Calculations on BaNiIn2 (Cmcm) with DFT-r2SCAN yield a crystal density of 6.59 g/cm³, a cohesive energy of 3.22 eV per atom and an electronic density of states at the Fermi level N(E_F) of 0.75 per eV per atom. Calculations on Li2AuN3 (P-6m2) with PET-MAD, harmonic (on a structure that the potential relaxed and DFT didn't) yield a MLIP-predicted lowest ω_opt(Γ) (< 0 if imaginary) of -13 cm-1, a ML-potential frequency of the top Gamma-point phonon excluding the LO shift of 1987 cm-1, a lowest cell-doubling zone-boundary phonon frequency (MLIP, imaginary modes shown as negative) of -16 cm-1, a most negative phonon frequency (MLIP, 0 if no imaginary modes) of -16 cm-1 and an upper limit of the phonon spectrum predicted by an ML potential of 1987 cm-1. With r2SCAN+D4, we obtain for Au2SO4 (Ccce) a crystal density of 6.83 g/cm³. With DFT-r2SCAN, we obtain for SeI2Br (Imm2) a V/N of 48.0 Å3/atom. Calculations on In3CrO6 (R3) with r2SCAN+U yield a smallest separation ΔE_min to the next band for near-edge hole states of 0.07 eV, a m_h* along the lightest direction of 3.99 m_e, a hole effective mass in the heaviest direction of 24.73 m_e, a separation ΔE between the top valence band and the next lower band at the hole band edge of 0.27 eV, an absolute CBM offset between spin channels of 0.07 eV and a depth of the highest opposite-spin valence state below the valence band maximum of 0.98 eV. Calculations on 3R-AgScO2 with G0W0@r2SCAN (with r2SCAN's spin-orbit coupling added) yield a theoretical spin-orbit-corrected G0W0 minimum direct gap of 4.32 eV and a theoretical difference between the direct and fundamental band gaps (G0W0+SOC) of 0.63 eV. Calculations on CaLaBe2Si2 (P-3m1) with isotropic Eliashberg theory in PBEsol yield an isotropic Eliashberg T_c of 0.2 K. With DFT-HSE06, we obtain for LiCdBS3 (Cc) a theoretical E_g^dir of 3.97 eV. With DFT-r2SCAN, we obtain for ThBe2H2 (Pmna) an E_f of -0.30 eV per atom. Calculations on CsWO3F (Pmn21) with DFT-r2SCAN yield a net spin moment of 0.00 Bohr magnetons per atom. Calculations on LiZrOsSn (F-43m) with DFT-r2SCAN yield a V/N of 17.0 Å3/atom. Calculations on Ba3SrNb2O9 (P-3m1) with DFT-HSE06 yield a theoretical E_g^dir of 4.51 eV. Calculations on Zn(NO3)2 (Pa-3) with r2SCAN+rVV10 yield a theoretical VBM–CBM gap of 3.95 eV. With the Bethe-Salpeter equation (on r2SCAN's bands), we obtain for Mg2RuH6 (R-3) (gap: HSE06) a Bethe-Salpeter binding energy E_b of the first singlet exciton of 0.662 eV and an exciton singlet–triplet splitting of 183.1 meV. With DFT-r2SCAN, we obtain for Na3NbSbO2(PO4)3 (Cc) a net spin moment of 0.00 Bohr magnetons per atom. Calculations on Bi2MgTe4 (R-3m) with r2SCAN+rVV10 yield a hole effective mass in the heaviest direction of 0.61 m_e, a hole density-of-states effective mass of 0.43 m_e, a separation ΔE between the top valence band and the next lower band at the hole band edge of 0.72 eV and a smallest separation ΔE_min to the next band for near-edge hole states of 0.52 eV.